Computed values

Q: What does r²SCAN give for substitutional Te on the Ge/Si site at the CoSi2(001)/Si0.5Ge0.5(001) interface (1.62 × 10¹⁴ atoms per square centimeter) (remark: a lone dopant may differ; an idealized interface; this method failed its lab check)?
A: The Δφ_Bn, doped minus clean interface is -0.09 eV.